First-principles data

compound; method; remark; result
cyclo[CCCHCHCHCH]* → cyclo[CCCCHCHCH]* + H* on Si-terminated tetragonal WSi₂(112); harmonic transition-state theory on r²SCAN+rVV10//rev-vdW-DF2; "the same calculation in rev-vdW-DF2 missed its lab check on barriers; a much lower path may exist"; "decadic logarithm of the forward rate coefficient in s⁻¹ at 200 °C -1.8; decadic logarithm of the forward rate coefficient in s⁻¹ at 300 °C 0.7; decadic logarithm of the forward rate coefficient in s⁻¹ at 400 °C 2.4; log10 of the backward rate constant in site⁻¹ s⁻¹ at 300 °C and unit coverages -3.2"
AlHF* → AlF* + H* on Al/Rh-terminated RhAl(110); harmonic transition-state theory on RPBE//rev-vdW-DF2; a bond is so stretched that an adsorbate may be little more than its pieces; "decadic logarithm of the forward rate coefficient in s⁻¹ at 200 °C 13.0; decadic logarithm of the forward rate coefficient in s⁻¹ at 300 °C 13.0; decadic logarithm of the forward rate coefficient in s⁻¹ at 400 °C 13.0"
elementary step AlF₂* + * → AlF* + F* on Mo(111); harmonic transition-state theory on optB88-vdW//rev-vdW-DF2; the same calculation in rev-vdW-DF2 missed its lab check on barriers; "decadic logarithm of the forward rate coefficient in s⁻¹ at 200 °C 6.2; decadic logarithm of the forward rate coefficient in s⁻¹ at 300 °C 7.5; decadic logarithm of the forward rate coefficient in s⁻¹ at 400 °C 8.4; log10 of the backward rate constant in site⁻¹ s⁻¹ at 300 °C and unit coverages 10.4"
NHCHCHNH* → NHCHCHN* + H* on Al/Ni-terminated NiAl(110); harmonic transition-state theory on r²SCAN+rVV10//rev-vdW-DF2; the same calculation in rev-vdW-DF2 missed its lab check on barriers; "decadic logarithm of the forward rate coefficient in s⁻¹ at 200 °C 5.0; decadic logarithm of the forward rate coefficient in s⁻¹ at 300 °C 6.6; decadic logarithm of the forward rate coefficient in s⁻¹ at 400 °C 7.8; log10 of the backward rate constant in site⁻¹ s⁻¹ at 300 °C and unit coverages 1.9; log₁₀ of the surface reaction probability per collision from the gas phase at 300 °C 0.0"